{"formula": "a bilayer of GaSe-type GaInS2 (S-Ga-In-S from the bottom) on SnSe2 midway between AbC AccA and AbC BaaB stacking", "case": "sites lettered from the bottom, anions in capitals, strained to a common lattice", "xc": "HSE06-D3(BJ) on r2SCAN+rVV10 geometries", "remark": "not checked against measurements; sensitive to the layer spacing, which this method didn't relax", "energy relative to AbC AccA stacking [meV per unit cell]": 21.38}